Calculated properties

β-gallium sesquioxide (C2/m, no. 12), Na replacing Ga (NaGa), Ga site with 6 O ligands, mean bond length 2.00 Å, net spin moment 2 μB when the charge is +2 and 1 μB when it is +1 by r²SCAN + one-dimensional multiphonon theory with HSE06 coupling (remark: one charge would lose its carrier to a band; the host also self-traps holes; the repulsion is overstated; such values missed their lab check badly, and real capture can be far faster) → σ$_{p}$ (direct multiphonon, 300 K, q = +1) 3.9e-24 cm²
ordered Hf$_{0.5}$Zr$_{0.5}$O$_{2}$ (Pc, no. 7), Al replacing Zr (AlZr), total magnetic moment 2 μB for q = +1 and 1 μB for q = 0 by HISS + one-dimensional multiphonon theory with HSE06 coupling (remark: the same atoms are lower as another defect; the host also self-traps holes; near or past the s-wave limit, so it only shows fast capture; such values missed their lab check badly, and real capture can be far faster) → σ$_{p}$ (direct multiphonon, 300 K, q = 0) 1.9e-14 cm²
GaN (gallium mononitride), Cd-Cd pair (CdGa–CdGa), total magnetic moment 3 μB for q = +1 and 2 μB for q = 0 by HSE06 + one-dimensional multiphonon theory (remark: the spin is unsure; such values missed their lab check badly, and real capture can be far faster) → σ$_{p}$ (direct multiphonon, 300 K, q = 0) 2.9e-15 cm², σ$_{p}$ (direct multiphonon, 150 K, q = 0) 3.5e-15 cm², σ$_{p}$ (direct multiphonon, 450 K, q = 0) 2.8e-15 cm², hole capture coefficient C$_{p}$ at room temperature by direct multiphonon capture, initial charge state 0 2.9e-08 cm³/s, activation energy of the hole capture cross section near 300 K for charge state 0 0.00 eV
zinc-blende Si$_{0.5}$Ge$_{0.5}$, vacancy-P pair (VSi–PGe), ordered compound, not a random alloy, M$_{tot}$(q = +1) = 0 μB, M$_{tot}$(q = 0) = 1 μB by HISS + one-dimensional multiphonon theory with HSE06 coupling (remark: the carrier changes its orbital on the way; from an extrapolated curve; such values missed their lab check badly, and real capture can be far faster) → σ$_{p}$ (direct multiphonon, 300 K, q = 0) 3.9e-14 cm²